wurtzite GaN, Si-vacancy pair (Si_Ga–V_Ga), charge +1, spin 3/2, about C1 symmetry, nucleus: N with 3 Ga at 1.92 to 1.94 Å, 3.6 Å from the atom with the most spin, mean of 2 alike; PBEsol on HSE06 geometries (remark: a state with opposed spins is lower; the ground state is unsure); isotropic ¹⁴N hfcc: 8.16 MHz; b(¹⁴N) in A∥ = a + 2b: 10.4 MHz; CQ(¹⁴N): 2.85 MHz; local spin population from Voronoi analysis: 0.703 electrons
wurtzite AlN (space group P63mc), Al self-interstitial (Al_i), charge 0, spin 1/2, about Cs symmetry, nucleus: N with 5 Al at 1.94 to 2.12 Å, 3.82 Å from the atom with the most spin, mean of 2 alike; PBEsol on HSE06 geometries; isotropic ¹⁴N hfcc: 15.6 MHz; b(¹⁴N) in A∥ = a + 2b: 0.77 MHz; CQ(¹⁴N): -0.35 MHz; local spin population from Voronoi analysis: 0.026 electrons